formula & symmetry & system & method & remark & shortest F–B distance among the neighbors of F and of its initial site [angstrom] & radial force constant for the shortest F–B contact (counting B atoms neighbouring F or its unrelaxed site) [eV/Å²] & interatomic distance from F to each of its 2nd to 4th nearest B among the neighbours of F and of its original site [angstrom] & longitudinal spring constant between fluorine and its 2nd through 4th nearest boron atoms among the neighbors of its relaxed and initial positions [eV/Å²] \\
\hline
cubic BAs & F-43m & F on As's site, neutral, F relaxed off the site & HSE & from a small supercell, whose images affect the defect strongly & 1.41 & 20.4 & 2.60 & 0.4 \\